Q: What does r²SCAN give for a Zn atom (bonded to 4 O; to 5 O without the defect; 2.36 Å from the defect) at interstitial H (charge -1; as a hydroxyl; nearest metals Ga at 2.2 Å, Ga at 2.2 Å, Zn at 2.4 Å, Ga at 2.9 Å and Ga at 3.1 Å) in Ga-Zn-O in the amorphous phase (Ga:Zn at. ratio 2:1) (remark: such values missed their lab check; a learned potential made the glass; metals trap two of the electrons)?
A: The ⁶⁷Zn quadrupole coupling constant (C_Q) is 23.1 MHz and the asymmetry η_Q of the quadrupole coupling tensor is 0.74.

Q: What does PBEsol on HSE06 geometries give for an Au–S defect pair (AuSi–SSi) in silicon-I (charge 0, spin 1/2, about Cs symmetry, nucleus: Au with 3 Si at 2.35 to 2.38 Å and 1 S at 2.77 Å, part of the defect and with the most spin) (remark: transition-metal guests' couplings missed their lab check; the orbital term is left out, and may be large)?
A: The isotropic hyperfine parameter a for ¹⁹⁷Au is -14.9 MHz and the ¹⁹⁷Au hyperfine anisotropy parameter (A_∥ − a_iso)/2 is 15.6 MHz.

Q: What does HISS give for a vanadium dopant on an Al site in 2H-aluminum nitride (total magnetization (μB): 0 for q = +2, 1 for q = +1) (remark: such values missed their lab check)?
A: The photoluminescence linewidth at 0 K for recombination of a conduction-band electron with the defect in charge state +2 is 0.68 eV.

Task: estimate the r²SCAN result for ruthenium monosilicide (Pm3̄m) (under (123)[1̄1̄1] shear, all other stress components relaxed) (remark: past the first instability in r2SCAN).
Answer: strain energy at 17.5% shear strain 156.6 meV/atom, strain energy at 21% shear strain 209.9 meV/atom and strain energy at 24.5% shear strain 261.8 meV/atom

Q: What does r²SCAN give for Zn substituting for Sc at the Σ5 (310)[001] symmetric tilt grain boundary in L12 Al₃Sc (0.95 solute atoms/nm²)?
A: The shortest zinc-aluminum distance is 2.79 Å, the shortest zinc-scandium distance is 2.88 Å and the solute-induced expansion normal to the boundary (relative to the clean boundary) is -0.03 Å.

Task: estimate the r²SCAN+rVV10 result for a single Pt adatom on Hf(0001) (remark: this method missed its lab check on metal adatoms; the program warned about an electronic state; the slab's magnetism may be an artefact).
Answer: adatom adsorption energy, E_ads = E(slab+atom) − E(slab) − E(atom) -7.837 eV

Q: What does harmonic transition-state theory on r²SCAN+rVV10//rev-vdW-DF2 give for the reaction Ru(C2H5)Cp(CO)2* → Ru(C2H5)(CO)2* + (Cp)* on Ru(0001) precovered with 5.0 C2H5 per nm² (1.59 nm² cell) (remark: the same calculation in rev-vdW-DF2 missed its lab check on clean surfaces' barriers; the layer rearranges into a higher form than its reference, and a lower one may exist; the search may have missed a lower arrangement of the layer; only an estimate, as no saddle converged; may be too fast, as any rise to the separated fragments isn't counted)?
A: The 200 °C forward rate constant, log10(k/s⁻¹) is -5.5, the 300 °C forward rate constant, log10(k/s⁻¹) is -1.7, the 400 °C forward rate constant, log10(k/s⁻¹) is 1.0 and the log10 of the probability of reaction per impinging gas molecule at 300 °C, provided the layer does not block it is -9.0.

Q: What does r²SCAN+rVV10 give for a gain peak (mostly the umbrella of CH3 bonded to In) in the infrared difference spectrum (after less before, reacting groups only, field normal to the surface, 20 cm-1 line width) of the step InMe3 → InMe2* + Me* on Rh(111) (clean) (cell area 1.0 nm²) (remark: such values missed their lab check in r2SCAN+rVV10; the product may have lower forms)?
A: The harmonic wavenumber is 1121 cm⁻¹.

Q: What does DD-PBE0 on HSE06 geometries give for a Tc dopant on a Si site (TcSi) in 4H-silicon carbide (P6₃mc) (4H polytype, charge 0, spin 1/2, on the quasi-cubic site of Si, about C1 symmetry, nucleus: Si with 4 C at 1.87 to 1.89 Å, 3.1 Å from the atom with the most spin) (remark: the isotropic part lacks core polarization)?
A: The ²⁹Si isotropic hf coupling (A_xx + A_yy + A_zz)/3 is -18.5 MHz and the anisotropic part b of the silicon-29 hyperfine interaction (where A∥ = a + 2b) is -1.95 MHz.

Q: What does B3LYP-D4/C-PCM give for the first transition state in the aqueous cleavage of the Si-N bond of Si(OH)3-NHSiH3 (a cluster model of silicon nitride) by acid hydrolysis with H3O⁺ (1 further explicit water, etchant at 1 mol/L, associative path; at this point: Si-O forms)?
A: The length of the Si–N bond to the leaving group is 1.864 Å, the magnitude of the imaginary frequency ν‡ is 103 cm⁻¹, the bond-forming Si–O distance is 2.384 Å and the ∠(incoming group···central atom–leaving group) is 178 °.

Q: What does PBEsol ΔSCF on r²SCAN+rVV10 geometries give for a Si atom (in C4H13N2O3Si; bonded to O and 2 N, and to O of the surface) of the adsorbed product of the step O-SiH(NMe2)2* + O3 → O-Si(NMe2)2(OOOH)* (earlier: SiH(NMe2)3 binds at O-H and loses NMe2 as HNMe2) on (101)-oriented α-cristobalite SiO₂ with a single-silanol surface concentration of 4.9 × 10¹⁴ cm⁻² (adsorption density 0.61 nm⁻²) (remark: not checked against measurements; the product may have lower forms)?
A: The ΔE_B(Si 2p3/2) vs. gas-phase SiH(NMe2)3 Si bonded to H and 3 N is 1.50 eV.

Q: What does r²SCAN give for gallium antimonide (F4̄3m) (uniaxial strain ⊥ (111), zero transverse strain)?
A: The in-plane normal stress in the [11̄0] direction at the highest stress (tensile positive, compressive negative) is 1.53 GPa, the in-plane normal stress component orthogonal to [11̄0] at the stress maximum (positive if tensile) is 1.53 GPa, the d_min(Ga–Sb) at peak stress (neighbor pairs of the unstrained lattice) is 2.71 Å and the largest separation of initially neighbouring gallium and antimony atoms at the highest stress reached is 3.04 Å.